According to r²SCAN+rVV10, polar orthorhombic (Pca21) Hf0.5Zr0.5O2 with Li on 6.25% of the cation sites and compensating vacancies on 4.69% of the O sites (stress-free, one quasi-random Hf15Zr15Li2O61 cell, uniform polarization reversal through the tetragonal structure) (remark: the polar phase is strongly distorted) has an average anion displacement during polarization switching, measured against the cations of 0.413 angstrom and an anion effective charge Z_eff averaged over its displacement of -1.98 e.
At the r²SCAN+rVV10 level, polar o-HfO₂ with 6.25% of the cations replaced by Sc and 1.56% of the O sites left vacant as compensation (film orientation (001), biaxial strain 0%, one Hf₃₀Sc₂O₆₃ SQS, switching path: uniform, polar ↔ spacer layer swap) shows an average anion displacement during polarization switching, measured against the cations of 0.544 angstrom and an anion effective charge Z_eff averaged over its displacement of -1.95 e.